When a defect pair of a Ga-site vacancy and S replacing N (V_Ga–S_N) in Ga1 N1 (charge +1, spin 3/2, about C3v symmetry, nucleus: Ga with 4 N at 1.93 to 1.94 Å, 1.93 Å from the atom with the most spin, mean of 6 alike) is calculated with r2SCAN on HSE06 geometries (remark: the ground state is unsure; the isotropic part lacks core polarization; in a test radical the isotropic part was over 25% off the all-electron value), the A_iso(⁶⁹Ga) is -36.3 MHz and the b(⁶⁹Ga) (axial hf term, A∥ = a + 2b) is 0.43 MHz.
When Zn on Ga's site next to interstitial Li in beta-Ga2O3 (space group C2/m) (charge +1, spin 1/2, on the Ga site with 4 O at a mean 1.84 Å, about C1 symmetry, nucleus: Ga with 4 O at 1.82 to 1.89 Å, 3.24 Å from the atom with the most spin) is calculated with HSE (remark: the isotropic part lacks core polarization), the A_iso(⁶⁹Ga) is -35.3 MHz and the b(⁶⁹Ga) (axial hf term, A∥ = a + 2b) is -0.51 MHz.